Simulation summary

r2SCAN+rVV10 predicts that K$_2$CuP (space group Cmcm, #63) has a density ρ of 2.82 g/cm3, a decomposition energy ΔE$_d$ (compound minus competing phases) of -30 meV atom⁻¹ and a cohesive energy of 2.81 eV per atom.